{"compound": "Y3PdAg2", "space_group": "P4/mmm", "system": "at 0.5 GPa", "method": "r2SCAN+SOC", "mean atomic volume [A^3/atom]": 22.8}
{"compound": "In₂Al₂As₃Bi", "space_group": "R3m", "method": "PBEsol", "wavenumber of the lowest-lying optical phonon at the Brillouin zone centre (negative if imaginary) [1/cm]": 18.84}
{"compound": "GeTe", "space_group": "R-3m", "method": "PET-MAD-S 1.6 (machine-learned potential)", "remark": "doubtful: it includes the strain energy of another functional's geometry", "formation energy from the elements [eV/atom]": -0.04, "measured": "GeTe (R3m): formation enthalpy -0.16912 eV/atom (298 K)"}
{"compound": "Y₄CS₃", "space_group": "I4/mmm", "method": "N12", "density of states N(E) averaged over approximately EF ± 0.2 eV [states/eV per atom]": 0.294}
{"compound": "Cu₇Ag", "space_group": "Fm-3m", "method": "r2SCAN", "mean atomic volume [A^3/atom]": 12.2}
{"compound": "MgCd₂Zn₃Se₆", "space_group": "P3m1", "method": "PET-MAD-S 1.6 (machine-learned potential)", "compression modulus [GPa]": 53}
{"compound": "SnPS₃", "space_group": "R-3", "system": "-3% uniaxial deformation along [11-20]", "method": "r2SCAN+rVV10", "remark": "doubtful: the cells may differ in a second way, such as a distortion that only some of them made, so their differences needn't come from the stated change; without LO-TO splitting", "ω_max(Γ) [1/cm]": 588}
{"compound": "ZnGa₂S₄", "space_group": "P-42m", "method": "HSE06", "remark": "without LO-TO splitting", "ω_max(Γ) [1/cm]": 356}
{"compound": "CuC₂N₃", "space_group": "Cmcm", "system": "(001) biaxial strain, ε = +1%", "method": "vdW-DF3-opt1", "remark": "doubtful: it relaxed to a cell whose proportions differ from the given one's by over 8%", "strain-induced change in total energy [meV/atom]": -0.134, "direction-averaged in-plane stress σip (positive for tension) [GPa]": 0.306}
{"compound": "Ga3AlO6", "space_group": "R-3", "method": "GFN1-xTB (tight binding)", "mean atomic volume [A^3/atom]": 10.7}
{"compound": "NaLiCuPS₄", "space_group": "I-4", "system": "(001) biaxial strain, ε = +0.8%", "method": "r2SCAN", "strain-induced change in total energy [meV/atom]": 0.319, "direction-averaged in-plane stress σip (positive for tension) [GPa]": 0.322}
{"compound": "Nb₂Ru", "space_group": "P4/mmm", "method": "PBEsol", "remark": "without LO-TO splitting", "ω_max(Γ) [1/cm]": 242}
{"compound": "VNb2", "space_group": "I4/mmm", "system": "on the lattice of VMo2", "method": "HSE06", "calculated VBM–CBM gap [eV]": 0.00}
{"compound": "Zr₂FeAl₃", "space_group": "R-3m", "method": "PBEsol+DMFT", "calculated VBM–CBM gap [eV]": 0.00}
{"compound": "Cd₂HgZnSe₄", "space_group": "Cm", "system": "(001) biaxial strain, ε = -1.6%", "method": "PBEsol", "mean atomic volume [A^3/atom]": 26.4}
{"compound": "ThOHBr", "space_group": "R-3m", "system": "in the unit cell of ThOHCl", "method": "HSE06+D3(BJ)", "calculated VBM–CBM gap [eV]": 4.25}
{"compound": "Sc5C3N", "space_group": "P63mc", "method": "evGW0@r2SCAN", "calculated lowest direct bandgap [eV]": 0.627}
{"compound": "KB₂NbO₆", "space_group": "R-3", "method": "PBEsol", "wavenumber of the lowest-lying optical phonon at the Brillouin zone centre (negative if imaginary) [1/cm]": 109.8, "direction-averaged optical dielectric constant": 3.672, "zero-frequency electronic refractive index (directional average)": 1.916, "ne − no": -0.373}
{"compound": "MgHg₂Cl₆", "space_group": "C2/m", "method": "TASK", "calculated lowest direct bandgap [eV]": 3.738}
{"compound": "CsIrS₂", "space_group": "R-3m", "method": "SOGGA", "reciprocal of the direction-averaged inverse hole effective mass [m_e]": 0.704, "VRH shear modulus G [GPa]": 46.52, "VRH Young's modulus [GPa]": 117.0, "elastic stiffness coefficient c11 [GPa]": 184.2, "elastic stiffness coefficient c12 [GPa]": 53.76}
{"compound": "RuGa₂", "space_group": "Fddd", "system": "at 3 GPa", "method": "HSEsol", "mean atomic volume [A^3/atom]": 13.4}
{"compound": "RhPd", "space_group": "R-3m", "method": "PBEsol+DMFT", "calculated VBM–CBM gap [eV]": 0.00}
{"compound": "TiCoAl₂", "space_group": "Cmmm", "method": "r2SCAN", "density of states N(E) averaged over approximately EF ± 0.4 eV [states/eV per atom]": 0.676}
{"compound": "HgSnSe", "space_group": "Cmme", "system": "(001) biaxial strain, ε = +1%", "method": "LDA", "wavenumber of the lowest-lying optical phonon at the Brillouin zone centre (negative if imaginary) [1/cm]": -43.23}
{"compound": "YGe3", "space_group": "Cmcm", "system": "+0.8% biaxial strain in the (010) plane", "method": "r2SCAN", "remark": "without LO-TO splitting", "ω_max(Γ) [1/cm]": 258}
{"compound": "ordered W₀.₂₅Mo₀.₇₅", "space_group": "Cmmm", "method": "r2SCAN+SOC", "density of states N(E) averaged over approximately EF ± 0.2 eV [states/eV per atom]": 0.531, "average Fermi velocity [10⁵ m/s]": 7.422}
{"compound": "Sr₂MoWO₈", "space_group": "I-4", "method": "PBEsol", "ne − no": 0.013}
{"compound": "CsBiO₂", "space_group": "C2/c", "method": "HLE16", "direction-averaged optical dielectric constant": 3.069, "zero-frequency electronic refractive index (directional average)": 1.752}
{"compound": "Li₂BaSrSb₂", "space_group": "P-4m2", "method": "SevenNet-l3i5 (machine-learned potential)", "remark": "doubtful: the cell is unstable against strain in DFT", "VRH shear modulus G [GPa]": 4.91, "VRH Young's modulus [GPa]": 13.94, "elastic stiffness coefficient c11 [GPa]": 36.56, "elastic stiffness coefficient c12 [GPa]": 29.38, "elastic stiffness coefficient c13 [GPa]": 21.29, "elastic stiffness coefficient c33 [GPa]": 44.14}
{"compound": "GaAl₃N₃As", "space_group": "Cm", "method": "r2SCAN", "wavenumber of the lowest-lying optical phonon at the Brillouin zone centre (negative if imaginary) [1/cm]": 112.8}
{"compound": "Mg4HgZnO6", "space_group": "P-3m1", "method": "PBEsol", "mean atomic volume [A^3/atom]": 10.2}
{"compound": "In₂AlP₂As", "space_group": "Cm", "method": "SevenNet-0+D3(BJ) (machine-learned potential)", "remark": "without LO-TO splitting", "ω_max(Γ) [1/cm]": 389}